tetragonal Rb$_{2}$AsF$_{5}$ (I4mm, #107) / PET-MAD-S 1.6 (machine-learned potential) / Hill shear modulus: 10.29 GPa / Young's modulus (Voigt–Reuss–Hill average): 26.52 GPa / C$_{11}$: 34.62 GPa / C$_{12}$: 14.25 GPa / C$_{13}$: 13.94 GPa / C$_{33}$: 34.76 GPa
SnHf2SiO8 (Cmmm) / PET-OMAD-S (machine-learned potential) / average volume per atom: 11.1 Å^3/atom